Solute Y atoms in C1 Mo2 (space group Pbcn, no. 60) (chemical-potential range limited by precipitation of the pure elements or by vacancies forming spontaneously, without other compounds as competing phases) was studied in r2SCAN (remark: this method missed its lab check), where its Mo-rich equilibrium activation enthalpy of diffusion via V_Mo, with its most stable site as the zero of energy equals 4.85 eV and its Q (V_Mo mechanism, equilibrium, C-rich, from the most stable site) equals 4.60 eV.
Within RPBE on r2SCAN geometries, solute V atoms in C1 Mo1 (space group P-6m2, no. 187) (chemical-potential range limited by precipitation of the pure elements or by vacancies forming spontaneously, without other compounds as competing phases) (remark: the same calculation in r2SCAN missed its lab check) is found to have a Mo-rich equilibrium activation enthalpy of diffusion via V_Mo, with its most stable site as the zero of energy of 8.27 eV and a Q (V_Mo mechanism, equilibrium, C-rich, from the most stable site) of 7.90 eV.
Within optB86b-vdW on r2SCAN geometries, dissolved Re in Mo3Si (space group Pm-3n) (rich limits set by the pure elements or spontaneous vacancies, ignoring other compounds) (remark: the same calculation in r2SCAN missed its lab check) is found to have a Mo-rich equilibrium activation enthalpy of diffusion via V_Mo, with its most stable site as the zero of energy of 4.88 eV and a Q (V_Mo mechanism, equilibrium, Si-rich, from the most stable site) of 4.48 eV.
Within r2SCAN, solute Cr atoms in Mo1 P1 (space group P-6m2, no. 187) (chemical-potential range limited by precipitation of the pure elements or by vacancies forming spontaneously, without other compounds as competing phases) (remark: this method missed its lab check) is found to have a Mo-rich equilibrium activation enthalpy of diffusion via V_Mo, with its most stable site as the zero of energy of 6.18 eV and a Q (V_Mo mechanism, equilibrium, P-rich, from the most stable site) of 4.77 eV.